{"formula": "In₄Te₂SeS", "sg": "#156", "case": "substitutional Br impurity at the Se site, on 1 of 4 sublattice sites", "xc": "PBE+D3(BJ)", "computed occupied-unoccupied gap [eV]": 0.000}
{"formula": "Al₃P₂As", "sg": "#156", "case": "neutral Al antisite on the P site (site 2 of 2), 24-atom supercell under -1.2% (0001) biaxial strain ({111} of the parent cubic lattice)", "xc": "DFT (PBEsol)", "computed occupied-unoccupied gap [eV]": 0.000}
{"formula": "Ga8Te4Se3S", "sg": "P3m1", "case": "Zn substituting for Ga (site 7 of 8), 3.12% Zn", "xc": "PBE+D3(BJ)", "computed occupied-unoccupied gap [eV]": 0.000}
{"formula": "wurtzite InAs", "sg": "P63mc", "case": "Si substituting for In, 25% Si", "xc": "DFT (PBE)", "computed occupied-unoccupied gap [eV]": 0.000}
{"formula": "SnPb₅S₄Se₂", "sg": "#10", "case": "neutral S antisite on the Pb site (site 3 of 3), calculated in a cell of 24 atoms", "xc": "DFT (PBEsol)", "computed occupied-unoccupied gap [eV]": 0.000}
{"formula": "CuPt-type In₀.₅Ga₀.₅As", "case": "+0.8% biaxial epitaxial strain on (0001), i.e. {111} referred to the cubic parent cell", "xc": "AM05", "computed occupied-unoccupied gap [eV]": 0.000}
{"formula": "ordered Sn₀.₂₅Ge₀.₇₅C", "sg": "#6", "case": "substitutional Al impurity at the Ge site (site 1 of 3), on 1 of 12 sublattice sites", "xc": "DFT (PBE)", "computed occupied-unoccupied gap [eV]": 0.000}
{"formula": "ordered Sb₂Se₁.₅Te₁.₅", "sg": "#2", "xc": "DFT-LDA", "computed occupied-unoccupied gap [eV]": 0.000}
{"formula": "ScN", "sg": "R-3m", "case": "under +2% of biaxial strain in the (111) plane", "xc": "DFT-LDA", "computed occupied-unoccupied gap [eV]": 0.000}
{"formula": "PbGeO₄", "sg": "#31", "case": "neutral Ge antisite on the Pb site, calculated in a cell of 24 atoms", "xc": "PBE+D3(BJ)", "computed occupied-unoccupied gap [eV]": 0.105}
{"formula": "beta-MoSi2", "sg": "P6222", "case": "B substituting for Si, 1 in 18", "xc": "DFT (PBEsol)", "computed occupied-unoccupied gap [eV]": 0.000}
{"formula": "YScAl4N6", "sg": "Cm", "case": "C substituting for N (next to 2 Al), 8.33% C", "xc": "PBEsol0", "computed occupied-unoccupied gap [eV]": 2.038, "total magnetic moment per cell [μB]": 1, "maximum local spin moment [μB]": 0.350}